Simulation summary

- Hf3SnSe8 [P-3m1]: r2SCAN+D3(BJ) density of states within about 0.4 eV of the Fermi level 0.163 states/eV per atom, energy of mixing from SnSe2 and HfSe2 in the P-3m1 structure 42.63 meV/atom